First-principles data

compound, space group, system, theory, remark, result
gas-phase conversion of Nb(OH)2F3 to Nb(OH)3F2 via protonolysis by H2O with release of HF, -, -, PBE0-D3(BJ)//ωB97X-D3(BJ), the same calculation in ωB97M-V missed its lab check on transition metals' reaction enthalpies, 298 K reaction enthalpy 34.4 kJ mol⁻¹
elementary step Hf(HBr)NBr2* → HfNBr2* + HBr* on HfN(100) with mixed Hf/N termination, -, -, optB88-vdW//rev-vdW-DF2, the same calculation in rev-vdW-DF2 missed its lab check; freeing the products takes more than this barrier; a reactant or product has no intact minimum, energy barrier for the surface reaction from the adsorbed initial state 0.03 eV
barium zirconate, "Pm-3m, No. 221", Pm-3m perovskite structure, DFT-r2SCAN, -, lattice parameter along the a axis 4.205 Å
bare Mo(110), -, "band of the twist of NH2 bonded to two Mo (mixed with the wag of NH2 bonded to two Mo; the higher in wavenumber of 2 such; one mode per cell) at the reacting site after the step N2H4 → NH2* + NH2* (N2H4 dissociates at its N-N bond), 1.1 nm² cell", r2SCAN+rVV10, such values missed their lab check in r2SCAN+rVV10; the product may have lower forms, harmonic vibrational frequency 674 1/cm; vibrational wavenumber in the harmonic approximation with hydrogen exchanged for deuterium 495 1/cm
"bare, unpassivated (-111) surface of the monoclinic polymorph of ZrO2", -, "surface Zr atom (bonded to 6 O, and to Cl of the adsorbate; 1.4 Å below the adsorbate-free surface's top heavy atom; one of 3 alike) beside intact adsorbed Si2Cl6, adsorbed at a surface density of 0.75 × 10¹⁴ per cm²", PBEsol ΔSCF on r2SCAN+rVV10 geometries, "its lab check passed, but had no case like this; at best metastable, as a reacted form is lower; less sure for a transition metal in a compound", EB(Zr 3d5/2) − EB(substrate Zr 3d5/2) 0.05 eV
"β-Ga2O3(010), hydroxylated, terminal OH 5.8 nm⁻², bridging OH 5.8 nm⁻²", -, "reaction O-SnMe(NMe2)2* + H2O → O-SnMe(NMe2)(OH)* + HNMe2 (co-reactant's ligand exchange; following O-H* + SnMe(NMe2)3 → O-SnMe(NMe2)2* + HNMe2; the grafted Sn is bonded to one O and one OH of the surface), 1.37 nm² surface cell", transition-state theory on RPBE//r2SCAN+rVV10, r2SCAN+rVV10 missed its lab check on barriers; a higher saddle may lie on the way; the barrier may be largely the molecule's release from another site, log10 of the gas-surface reaction rate in s⁻¹ per free site at a reactant gas pressure of 1 Torr and 100 °C -3.3; log10 of the gas-surface reaction rate in s⁻¹ per free site at a reactant gas pressure of 1 Torr and 200 °C -2.3; log10 of the gas-surface reaction rate in s⁻¹ per free site at a reactant gas pressure of 1 Torr and 300 °C -1.7; log10 of the gas-surface reaction rate in s⁻¹ per free site at a reactant gas pressure of 1 Torr and 400 °C -1.2
ordered Hf0.5Zr0.5O2, "Pc, No. 7", "Ta–O complex (Ta_Hf–O_i), ferroelectric orthorhombic phase with alternating (001) planes of Hf and Zr, q = +1, at the O site neighboring 2 Zr at 2.04–2.16 Å and 1 Hf at 2.13 Å", DFT-r2SCAN, -, Bader charge on a single Zr atom at 2.7 Å from the defect centre 2.66 e; Bader charge on a single Zr atom at 2.9 Å from the defect centre 2.67 e; ⟨q_Bader⟩ over 2 O atoms at 3.2 Å from the defect centre -1.31 e; Bader charge on a single O atom at 3.3 Å from the defect centre -1.34 e; Bader charge on a single O atom at 3.4 Å from the defect centre -1.31 e; Bader charge on a single Hf atom at 3.5 Å from the defect centre 2.68 e
reaction Rh(CH2CHCH2)(CO)2* → Rh(CH2CHCH2)(CO)* + CO* on Si-terminated MnP-type RhSi(011) (axes b < a < c) precovered with 3.8 CH2CHCH2 per nm², -, surface cell area 1.58 nm², r2SCAN+rVV10//rev-vdW-DF2, "the same calculation in rev-vdW-DF2 missed its lab check on clean surfaces' barriers; the layer has a lower arrangement that the search missed; the layer rearranges into a higher form than its reference, and a lower one may exist", energy barrier for the surface reaction from the adsorbed initial state 0.44 eV
ordered In0.75Al0.25As, "P-43m, No. 215", "Sr-for-In substitution (SrIn), alloy with ordered site occupancies", r2SCAN+rVV10 with HSE06 band edges, a further charge may be stable; this method missed its lab check, most positive stable charge state 0.00 e; lowest thermodynamically stable charge state -1 e
a 4-atom Pd cluster on monolayer MoSe2, -, "lowest form found, unreacted with the surface", DFT-PBEsol, the same calculation in r2SCAN+rVV10 missed its lab check, energy released per atom when isolated adatoms aggregate into the cluster (positive if exothermic) 0.24 eV; dissociation energy for loss of one atom as an isolated adatom 0.49 eV; energy per atom relative to the bulk metal 1.61 eV; cluster binding energy per atom with respect to atoms in vacuum (> 0 if bound) 2.83 eV; energy required to break up into separate 2- and 2-atom clusters on the surface 0.79 eV
titanium aluminide, "P4/mmm, No. 123", "cleavage along the (101) plane, tetragonal L1_0, initial layer spacing d = 1.42 Å across the cleavage plane, two mixed Ti/Al-terminated surfaces", DFT-r2SCAN, not checked against measurements; r2SCAN probably overstates the clean faces' magnetism, "relaxed cleavage energy (sum over both faces, 1×1 cell) 4.21 J/m^2; unrelaxed work of separation (both surfaces combined) 4.29 J/m^2; maximum traction under rigid separation 24.9 GPa; opening δ at σ_max 0.69 Å; unrelaxed work of separation per bond broken 0.50 eV"
interstitial O near the interface of SiO2 on the polar faces of 4H-SiC, -, "5.0 Å into the amorphous SiO2 from interface 2, the C face, (000-1), of 4H-SiC against SiO2, bonded to 2 Si at charge 0, bonded to 2 Si at charge -2", DFT-HSE06, one site in one model; shallow levels aren't counted; includes a wider rearrangement of the stack; the defect moves or rebonds away from this site; its depth differs with its charge, "equilibrium defect charge at EF − EV = 0, referenced to the 4H-SiC valence band 0.00 e; stable charge q for a Fermi energy at the 4H-SiC conduction-band edge -2 e"
InP (space group F-43m) doped with Hg to 1.2×10²¹ cm⁻³ (6.25% substitution of In), -, "periodic doping, neutral charge state, lattice vectors held at pristine r2SCAN+rVV10 values, SOC off", HSE06 on r2SCAN geometries, this method missed its lab check, calculated doping-induced band gap change between the host-like band edges -0.145 eV
SiH3CH3 adsorbed at 4.0 N(CH3)2 nm⁻² precoverage on the Si-terminated tetragonal WSi2(112) surface, -, surface cell area 1.24 nm², rev-vdW-DF2, -, intra-adsorbate C–H bond length 1.10 Å; intra-adsorbate C–Si bond length 1.88 Å; maximum Si-H bond length within the adsorbate 1.50 Å
"first transition state of H3PO4-mediated Si-N bond cleavage in Si(NH2)2(OH)-N(SiH3)2 (silicon nitride cluster) with H3O⁺ present, in water", -, "3 further explicit waters, etchant at 1 mol/L, its parts already together, associative path; at this point: Si-O forms", ωB97M-V/SMD//B3LYP-D4, -, Wiberg bond order between the central Si and the leaving N 0.75; intrinsic atomic orbital (IAO) charge on the Si center 1.77 e; partial charge on the leaving nitrogen from intrinsic atomic orbital analysis -1.33 e; Wiberg index of the developing Si···O bond 0.20
"In-Ga-Zn oxide (amorphous, 2:3:1 metal atomic ratio)", -, "O atom (bonded to 2 In and 1 Zn at 1.85 to 2.16 Å), quenched, defect-free, sample ID 6", HSE06 on r2SCAN geometries, such values missed their lab check; a learned potential made the glass, NQCC C_Q for ¹⁷O 5.37 MHz
reaction Ti(CH3)Cl3* + H* → TiCl3* + CH4* on Si/Ti-terminated C54-TiSi2(131) (axes a < b < c), -, -, rev-vdW-DF2, this method missed its lab check, activation energy relative to the separately adsorbed reactants 0.79 eV
InAlP2 (P-4m2) with Ge on 3.12% of the In sites (3.4×10²⁰ cm⁻³), -, "ordered alloy, periodic array of neutral dopants, at the undoped r2SCAN lattice, no spin-orbit coupling", DFT-r2SCAN, not checked against measurements, calculated majority-spin in-gap impurity band centroid above the valence band edge 1.60 eV; calculated offset from the valence band maximum to the bottom of the majority-spin in-gap dopant band 1.33 eV; calculated top of the majority-spin in-gap impurity band relative to the VBM 1.71 eV; in-gap impurity band filling (majority spin) 85 %; Ge contribution to the majority-spin impurity band in the band gap 27 %; contribution of the atoms neighboring Ge to the majority-spin in-gap impurity band 41 %
near-interfacial O_i defect in an a-HfO2/a-Al2O3 stack, -, "1.8 Å from interface 1 in a-HfO2, coordinated by 2 Al and 1 O in the +2 charge state and by 4 Al in the -2 charge state", HISS, one site in one model; the defect moves or rebonds away from this site; its depth differs with its charge; the same calculation in HSE06 missed its lab check, defect level (+2/0) above EV of a-HfO2 1.05 eV
cubic indium oxide, -, "O–O complex (O_i–O_i), charge -2, C1 symmetry, local vibrational mode: the 3rd highest of 5", RPBE at r2SCAN's lattice, "its lab check passed, but had no case like this", "harmonic vibrational frequency (80-site supercell, single k-point) 701 1/cm"
wurtzite gallium nitride, -, "vacancy–H complex (V_N–H_i), net charge +2 e", DFT-r2SCAN, "such values missed their lab check, which had only other elements; the H fills the vacancy", "initial-state Ga 2p core-level binding-energy shift relative to the perfect crystal, averaged over 3 atoms 2.1 Å from the defect center 1.54 eV; initial-state Ga 2p core-level shift ΔEB with respect to the perfect crystal for the atom at 2.4 Å from the defect centre 1.62 eV; initial-state Ga 2p core-level shift ΔEB with respect to the perfect crystal for the atom at 3.2 Å from the defect centre 0.76 eV"
wurtzite ZnO, -, "K on Zn's site, charge -1, no free-carrier scattering, 1e20 defects/cm³", HSE06 (partly with r2SCAN force constants) + T-matrix and Boltzmann transport, the same calculation in r2SCAN missed its lab check on dopants that give free carriers; the defect's scattering is probably a little low, mean phonon-defect scattering rate τ⁻¹ at 1.5 THz from the force-constant perturbation VK alone 14 ns⁻¹; mean phonon-defect scattering rate τ⁻¹ at 2 THz from the force-constant perturbation VK alone 110 ns⁻¹; mean phonon-defect scattering rate τ⁻¹ at 3 THz from the force-constant perturbation VK alone 56 ns⁻¹; mean phonon-defect scattering rate τ⁻¹ at 4 THz from the force-constant perturbation VK alone 48 ns⁻¹
decomposition of surface-bound Pt(CH2CHCH2)2 to surface-bound Pt(CH2CHCH2)(CH2CHCH) and H on Si-terminated PtSi(011) (b < a < c) bearing an Pt precoverage of 17.7 per nm², -, surface cell area 1.58 nm², RPBE//rev-vdW-DF2, the surface itself rearranges; DFT didn't follow the whole path, energy barrier for the surface reaction from the adsorbed initial state 1.44 eV
clean (110) surface of GaAs, -, "C atom (bonded to 2 H, C and Ga; C-C 1.53 Å, C-Ga 2.06 Å) of intact adsorbed GaEt3, adsorbed at a surface density of 0.74 × 10¹⁴ per cm²", r2SCAN ΔSCF on r2SCAN+rVV10 geometries, "its lab check passed, but had no case like this; at best metastable, as a reacted form is lower", "C 1s core ionization energy (relative to the vacuum level of the surface with no adsorbate, calibrated using one experimental peak) 288.37 eV"